Calculated properties

Compound  Space group  Theory  Remark  Result  expt.
rhombohedral LiFeH2  R-3m, #166  r2SCAN  -  largest atomic moment 2.24 μB; magnetisation 0.00 T; size of the spin polarisation at Fermi level 0.0 %; lead of parallel spins over the best other order -162.7 meV per magnetic atom  -
GdHO  F-43m  r2SCAN  -  largest atomic moment 6.86 μB; magnetisation 0.00 T; lead of parallel spins over the best other order -6 meV per magnetic atom  -
Mn2RhSb3  P6322  r2SCAN  -  largest atomic moment 3.77 μB; magnetisation 0.00 T; size of the spin polarisation at Fermi level 0.0 %; lead of parallel spins over the best other order -7.1 meV per magnetic atom  -
monoclinic KMn2Cr2O8  Cm, #8  r2SCAN  -  largest atomic moment 2.56 μB; magnetisation 0.00 T; lead of parallel spins over the best other order -11 meV per magnetic atom  -
MgCrAs  P4/nmm  r2SCAN  -  largest atomic moment 3.78 μB; magnetisation 0.00 T; size of the spin polarisation at Fermi level 0.0 %; lead of parallel spins over the best other order -345 meV per magnetic atom  -
cubic ScCrTcRu  F-43m, #216  r2SCAN  -  largest atomic moment 1.56 μB; magnetisation 0.00 T; size of the spin polarisation at Fermi level 0.0 %; lead of parallel spins over the best other order -46 meV per magnetic atom  -
monoclinic lithium manganese arsenate (LiMnAsO4)  Pc, #7  r²SCAN+U  -  largest atomic moment 4.11 μB; magnetisation 0.00 T; lead of parallel spins over the best other order -3 meV per magnetic atom  -
cubic Cr2OsN4  Fd-3m, #227  r2SCAN  -  largest atomic moment 2.22 μB; magnetisation 0.00 T; size of the spin polarisation at Fermi level 0.0 %; lead of parallel spins over the best other order -121 meV per magnetic atom  -
CuNpO4  P21/c  r2SCAN  -  largest atomic moment 0.99 μB; magnetisation 0.00 T; lead of parallel spins over the best other order -2 meV per magnetic atom  -
orthorhombic LiEu2RhN2  Pmmm, #47  r2SCAN  -  largest atomic moment 6.53 μB; magnetisation 1.54 T; size of the spin polarisation at Fermi level 81 %; lead of parallel spins over the best other order 8 meV per magnetic atom  -
monoclinic Ba2Eu(BO3)2  C2/m, #12  r2SCAN  -  largest atomic moment 6.67 μB; magnetisation 0.51 T; size of the spin polarisation at Fermi level 91 %; lead of parallel spins over the best other order 1 meV per magnetic atom  -
tetragonal Rb2NiPdF6  P4/mmm, #123  HSE06  -  largest atomic moment 1.74 μB; magnetisation 0.00 T  -
cubic Cs2ReI6  Fm-3m, #225  PBE  -  largest atomic moment 2.03 μB; magnetisation 0.00 T; lead of parallel spins over the best other order -15 meV per magnetic atom  -
tetragonal MnFeAs  P4/nmm, #129  r2SCAN  -  largest atomic moment 3.95 μB; magnetisation 0.00 T; size of the spin polarisation at Fermi level 0.0 %  ordered moment 3.6 μB (tetragonal, for Mn, 290 K)
hexagonal Hf4ZrTi  P-6m2, #187  r2SCAN  the magnetic order is undecided  largest atomic moment 0.42 μB; magnetisation 0.02 T; size of the spin polarisation at Fermi level 0.0 %; lead of parallel spins over the best other order 1 meV per magnetic atom  -
rhombohedral CoFe3O6  R-3, #148  r2SCAN  -  largest atomic moment 3.75 μB; magnetisation 0.00 T; lead of parallel spins over the best other order -299 meV per magnetic atom  -